{"formula": "K2Sc2As2O7", "sg": "P-3m1", "xc": "r²SCAN+rVV10", "total magnetic moment per atom [μB per atom]": 0.0}